Simulation summary

Within hybrid DFT (HSE06), the Mn_Ga–Sn_Ga complex in gallium nitride (charge 0, spin 5/2, about C1 symmetry, nucleus: Ga with 4 N at 1.91 to 1.96 Å, 3.19 Å from the atom with the most spin) is found to have a quadrupole coupling eQVzz/h of ⁶⁹Ga of -9.27 MHz, a field-gradient asymmetry η of 0.27, a net spin on the atom (in its Voronoi cell) of 0.007 electrons, a net s spin on the atom (in its PAW sphere) of 0.002 electrons, a net p spin on the atom (in its PAW sphere) of 0.002 electrons and a net d spin on the atom (in its PAW sphere) of 0.002 electrons.
Within r2SCAN on HSE06 geometries, technetium substituting for gallium in β-Ga2O3 (C2/m) (charge +1, spin 3/2, on the Ga site with 6 O at a mean 2.00 Å, about Cs symmetry, nucleus: Ga with 6 O at 1.92 to 2.13 Å, 3.1 Å from the atom with the most spin, mean of 2 alike) is found to have a quadrupole coupling eQVzz/h of ⁶⁹Ga of 11.1 MHz and a net spin on the atom (in its Voronoi cell) of 0.009 electrons.
A technetium-for-gallium substitution in monoclinic InGaZnO4 (#10) (Ga and Zn ordered in rows, charge 0, spin 2, about Cs symmetry, nucleus: Ga with 5 O at 1.91 to 2.02 Å, 3.15 Å from the atom with the most spin) was studied in r2SCAN on HSE06 geometries, where its quadrupole coupling eQVzz/h of ⁶⁹Ga equals 14.2 MHz and its net spin on the atom (in its Voronoi cell) equals 0.008 electrons.
Within hybrid DFT (HSE06), the Cl_C–Ga_Si complex in 4H-silicon carbide (P63mc, no. 186) (4H polytype, charge +1, spin 1/2, on the hexagonal site of C and the hexagonal site of Si, about Cs symmetry, nucleus: Ga with 3 C at 1.93 Å and 1 Cl at 2.36 Å, part of the defect, 3.9 Å from the atom with the most spin) is found to have a quadrupole coupling eQVzz/h of ⁶⁹Ga of 106 MHz, a field-gradient asymmetry η of 0.03 and a net spin on the atom (in its Voronoi cell) of 0.000 electrons.
Within DD-PBE0 on HSE06 geometries, the Ga_Al–Vac_O complex in theta-alumina (charge -1, spin 1/2, on the Al site with 4 O at a mean 1.77 Å and the O site with 3 Al at a mean 1.79 Å, about C1 symmetry, nucleus: Ga with 3 O at 1.91 to 1.99 Å and 1 Al at 2.42 Å, part of the defect, 3.11 Å from the atom with the most spin) is found to have a quadrupole coupling eQVzz/h of ⁶⁹Ga of -49.9 MHz and a net spin on the atom (in its Voronoi cell) of 0.165 electrons.